Calculated properties

At the CCSD(T)//ωB97X-D3(BJ) level, the gas-phase dissociation SiHFCl → SiHF + Cl (remark: not checked against measurements) shows a ΔE_diss(0 K) of 3.32 eV. According to rev-vdW-DF2, O2(ads) on RhAl(110) with Al/Rh termination (remark: this method missed its lab check on binding energies; some starts fell apart, so it may be short-lived) has a free energy of adsorption with harmonic vibrational contributions at 200 °C and 10 Pa of -0.31 eV, a free energy of adsorption with harmonic vibrational contributions at 300 °C and 10 Pa of -0.07 eV and a free energy of adsorption with harmonic vibrational contributions at 400 °C and 10 Pa of 0.18 eV. At the transition-state theory on ωB97M-V//r2SCAN+rVV10 level, the reaction C3H9Si* + H2O → C3H10OSi + H* at a full inhibitor layer of methoxytrimethylsilane (bound by SiMe3(OMe) + H* → SiC3H9* + CH4O; 2.5 per nm²) on amorphous HfO2 film surface with an areal OH density of 6.7/nm² (1.19 nm² supercell, gas pressure 10 Pa) (remark: r2SCAN+rVV10 missed its lab check on layers' densities and losses; one patch of a glass that a learned potential made; with estimated vibrations) shows a lg(r_net / s⁻¹) per site, competing pathways excluded, T = 150 °C of -13.8, a lg(r_net / s⁻¹) per site, competing pathways excluded, T = 250 °C of -11.1, a lg(r_net / s⁻¹) per site, competing pathways excluded, T = 350 °C of -9.2 and a lg(r_net / s⁻¹) per site, competing pathways excluded, T = 450 °C of -7.9. According to rev-vdW-DF2//r2SCAN+rVV10, the reaction O-[C4H12NSi]* + Hf(OiPr)4 → O-Hf(OiPr)3* + [C4H12NSi]OiPr (Hf(OiPr)4 = tetraisopropoxohafnium) at a full inhibitor layer of bis(dimethylamino)dimethylsilane (bound by SiMe2(NMe2)2 + H* → SiC4H12N* + C2H7N; 2.1 per nm²), less one molecule per cell, on amorphous SiO2 with 4.1 OH per nm² (1.45 nm² cell) (remark: not checked against measurements; an unconfirmed saddle; crowded by its periodic images; one patch of a glass that a learned potential made; the reference layer relaxed to a lower form; the slab has a lower form) has a surface reaction barrier starting from the adsorbed state of 1.76 eV.